DFT results

Co(CH2CHCH2)(CO)3* → Co(CH2CHCH)(CO)3* + H* on I-precovered Co/Si-terminated CoSi(100) (5.1 I/nm²), lateral cell area: 1.56 nm²; rev-vdW-DF2 (remark: this method missed its lab check on clean surfaces' barriers); barrier height from the adsorbed reactant to the transition state 1.72 eV; energy of the activated complex relative to the reactant in the gas phase 1.34 eV
CH3CH(CH3)OH* on Ru(0001) at an acac precoverage of 2.5 nm⁻², 1.59 nm² cell, acac: acetylacetonate; r2SCAN+rVV10//rev-vdW-DF2 (remark: the same calculation in rev-vdW-DF2 missed its lab check on clean surfaces; the clean surface's cell may differ in width); adsorption energy penalty vs. the clean surface (positive = weaker binding) 0.23 eV